Calculated properties

Q: What does DFT-PBEsol give for neutral antisite phosphorus on the gallium sublattice (site 2 of 6) in As2 Ga3 P1 in P3m1, trigonal (36-atom host supercell)?
A: The calculated energy separation between the highest filled and lowest empty states is 0.000 eV.

Q: What does DFT-r2SCAN give for neutral boron in an interstitial position in Hf2 Ir1 O8 W1 in Cmmm, orthorhombic (24-atom host supercell)?
A: The maximum atomic displacement in the host lattice is 1.313 Å.

Task: estimate the DFT-r2SCAN result for Re substituting for Sn in kesterite Cu2ZnSnSe4 in I-4 (1 in 5).
Answer: net magnetic moment of the simulation cell (spin only) 1.074 μ_B and largest local magnetic moment (spin contribution) 0.598 μ_B

Task: estimate the DFT-r2SCAN result for Ba4 Ge7 Ni4 Si1 in Cm, monoclinic (remark: doubtful: the reference from which the result counts may be unsound).
Answer: energy relative to the composition-weighted average of BaNiGe2 and BaNiSi2 in their Cmcm forms 5.443 meV atom⁻¹

Q: What does r2SCAN+SOC give for a (110) slab of Ag2 Ca3 Zn1 in P4/mmm, tetragonal (7.7 Å thick)?
A: The surface energy per unit area is 0.69 J/m².

Q: What does rVV10 give for silver at the zirconium position in zirconium trisulfide in P2_1/m, monoclinic (dopant: Ag, 25%) (remark: doubtful)?
A: The net magnetic moment of the simulation cell (spin only) is 0.499 μ_B and the largest local magnetic moment (spin contribution) is 0.094 μ_B.

Task: estimate the DFT-HSE06 result for a (001) slab of La2 O5 Sr2 in Cmce, orthorhombic (10.2 Å thick).
Answer: calculated smallest valence-to-conduction band gap at the same k-point 3.708 eV

Task: estimate the BEEF-vdW result for Mo3MnAl2C2 in Cm.
Answer: net magnetic moment μ 0.24 μB per atom

Q: What does DFT-PBEsol give for Ga substituting for B in Sc2CrIr5B2 in P4/mbm (1 in 8)?
A: The energy of substitution is 1.43 eV.

Task: estimate the DFT-HSE06 result for silicon at the antimony position in As3 In5 N1 Sb1 in R3m, rhombohedral (site fraction 1/4).
Answer: energy of substitution 0.77 eV

Q: What does DFT-PBEsol give for neutral antisite niobium on the cobalt sublattice in double perovskite Sr2CoNbO6 in Fm-3m, cubic (40-atom simulation cell, with respect to the elemental phases) (remark: doubtful)?
A: The formation enthalpy is -3.89 eV.

Task: estimate the r2SCAN+SOC result for cadmium at the copper position in Cu2 Y1 Zn3 in P6/mmm, hexagonal (site fraction 1/12) (remark: doubtful: it includes the strain energy of another functional's geometry).
Answer: energy of substitution 0.50 eV

Q: What does DFT-r2SCAN give for Au2Sn3 in R-3c?
A: The electronic density of states near the Fermi level (within about 0.2 eV) is 0.402 states/eV per atom.

Q: What does DFT-HSE06 give for Zn13AgTi14O42 in R3?
A: The calculated widest band gap in the vicinity of the Fermi level is 2.543 eV, the calculated energy separation between the highest filled and lowest empty states is 1.242 eV and the largest local magnetic moment (spin contribution) is 0.483 μ_B.

Q: What does DFT-HSE06 give for the (0001) surface of Ag3In in P63/mmc (9.5 Å film)?
A: The calculated band gap is 0.00 eV.

Task: estimate the DFT-PBEsol result for IrPt2B2 in C2/m.
Answer: heat of formation -0.19 eV/atom

Task: estimate the HISS result for a (001) slab of Se4 Sn3 in C2/m, monoclinic (6.2 Å thick) (remark: doubtful: it includes the strain energy of another functional's geometry).
Answer: surface energy per unit area 0.32 J/m²

Q: What does DFT-PBEsol give for a (010) slab of Br2 F3 Tl5 in C2/m, monoclinic (4.3 Å thick)?
A: The ionization potential (IP) is 5.30 eV.

Task: estimate the DFT-PBEsol result for Ga1 Mg1 Sc1 in P6_3/mmc, hexagonal.
Answer: lowest Γ-point phonon frequency excluding acoustic modes (imaginary reported as negative) 97.74 1/cm

Task: estimate the DFT (LDA) result for B2 Fe1 Mn2 in P4/mbm, tetragonal.
Answer: net magnetic moment μ 0.75 μB per atom

Task: estimate the DFT-HSE06 result for fluorine at the oxygen position (site 1 of 2) in O5 Rb4 Rh1 in I4, tetragonal (site fraction 1/15).
Answer: calculated energy separation between the highest filled and lowest empty states 0.496 eV, net magnetic moment of the simulation cell (spin only) 8 μ_B and largest local magnetic moment (spin contribution) 1.327 μ_B

Task: estimate the PET-OMat-S+D3(BJ) (machine-learned potential) result for neutral antisite gallium on the antimony sublattice (site 6 of 7) in Al1 Ga3 In3 Sb7 in Cm, monoclinic (42-atom simulation cell, with respect to the elemental phases).
Answer: formation enthalpy 0.97 eV

Task: estimate the DFT-r2SCAN result for lead at the indium position (site 2 of 4) in As4 Hg1 In4 Se1 in R3m, rhombohedral (dopant: Pb, 3.57%).
Answer: calculated energy separation between the highest filled and lowest empty states 0.000 eV

Q: What does mBEEF give for SrGeS3 in Pm-3m?
A: The calculated band gap is 0.00 eV.

Q: What does DFT-PBEsol give for Hf2 N7 Nb3 Zr2 in C2/m, monoclinic?
A: The heat of formation is -1.60 eV/atom.

Task: estimate the DFT-PBEsol result for In substituting for Fe (next to 4 Fe and 4 Ge) in Fe3Ge in Fm-3m (16.7% In).
Answer: electronic density of states near the Fermi level (within about 0.4 eV) 0.966 states/eV per atom, spin polarization near the Fermi level -49.27 %, net magnetic moment of the simulation cell (spin only) 10.23 μ_B and largest local magnetic moment (spin contribution) 2.333 μ_B

Task: estimate the DFT-r2SCAN result for Ge2 Si1 in C222_1, orthorhombic.
Answer: B_0 71 GPa

Task: estimate the DFT-HSE06 result for a (11-20) slab of Sc1 Se2 Y1 in R3m, rhombohedral (3.8 Å thick).
Answer: electronic density of states near the Fermi level (within about 0.2 eV) 0.518 states/eV per atom

Q: What does DFT-HSE06 give for CaTa4O11 in P6322?
A: The heat of formation is -3.06 eV/atom.

Q: What does DFT-HSE06 give for In3GaAl2P6 in Cm?
A: The crystal density is 3.958 g/cm^3, the mean NN distance is 2.409 Å, the unit cell dimension a is 13.32 Å, the length of lattice vector b is 4.009 Å, the lattice constant c is 11.37 Å and the β angle of the conventional unit cell is 115.3 degrees.

Q: What does DFT-HSE06 give for a (010) slab of Al2 Ga3 P4 Sb1 in Imm2, orthorhombic (7.9 Å thick)?
A: The mean NN distance is 2.371 Å, the separation of the film's two opposite outermost atomic planes is 6.964 Å and the minimum atomic pair distance r_min is 2.329 Å.

Task: estimate the vdW-DF3-opt2 result for a 2D sheet of Ge1 Se1 Te1 in C2/m, monoclinic (layer count 1) (remark: doubtful).
Answer: E_vac − E_F 4.96 eV